compound & case & functional & remark & O 1s binding energy shift in the initial-state approximation, relative to the O mean in the pristine film [eV] & O 1s binding energy shift without final-state effects, relative to the same atom in the absence of the defect [eV] \\
\hline
amorphous In-Ga-Zn oxide (In:Ga:Zn = 2:3:1) & O atom (bonded to 1 In, 1 Ga and 2 Zn; 2.70 Å from the defect) at an O vacancy (charge +2; the missing O was bonded to 2 In, 1 Ga and 1 Zn; nearest metals In at 2.0 Å, Zn at 2.0 Å, In at 2.4 Å, Ga at 2.6 Å and Ga at 3.6 Å) & r2SCAN meta-GGA & not checked against measurements; a learned potential made the glass; without the cell's charged background, about 0.2 eV higher per unit of positive charge; with the core hole its sign may differ & 0.83 & 0.13 \\